First-principles data

| formula | symmetry | functional | net moment [μB per formula unit] | magnetisation [T] | spin polarisation at Fermi level [%] |
|---|---|---|---|---|---|
| orthorhombic Ce4CmO9 | Imm2 | r2SCAN+U | 8 | 0.45 | 100 |